| formula | symmetry | case | theory | harmonic ¹⁶O → ¹⁸O isotope shift for the defect O atom [cm^-1] |
|---|---|---|---|---|
| diamond cubic Si | Fd-3m | Au on Si's site next to interstitial O, charge +1, Cs symmetry, local vibrational mode: the 2nd highest of 2, mostly of atoms other than the defect's O | r²SCAN | -1.6 |